Simulation summary

r2SCAN+rVV10 predicts that the band of the symmetric Hf-C stretch of CH bonded to two C and Hf (mixed with the skeletal bend at Hf bonded to five C and three O; one mode per cell) at the reacting site after the step O-Hf(C5H5)(NMe2)(OH)* + H2O → O-Hf(C5H5)(OH)2* + HNMe2 (earlier: HfCp(NMe2)3 binds at O-H and loses NMe2 as HNMe2, then H2O replaces the grafted group's NMe2 with OH, releasing HNMe2) on low-cristobalite SiO2(101) (single-silanol coverage: 4.9 nm⁻²) (1.6 nm² cell) (remark: not checked against measurements; the product may have lower forms; less sure, as it couples to atoms that were held) has an integrated IR absorption intensity per cell, polarised along the surface normal of 11 km/mol. GGA-PBEsol predicts that the band of the rock of CH3 bonded to Si (the higher in wavenumber of 2 such; 2 modes per cell) at the reacting site after the step O-H* + O-SiMe2(NMe2)* → (O)2SiMe2* + HNMe2 (earlier: SiMe2(NMe2)2 binds at O-H and loses NMe2 as HNMe2) on a-InGaZnO4 terminated by OH at an areal density of 6.9 nm⁻² (1.2 nm² cell) (remark: not checked against measurements; one small patch, and a learned potential made the glass; the product may have lower forms; rough, from few k-points) has an infrared band strength per cell, summed over the two in-plane axes of 47 km/mol.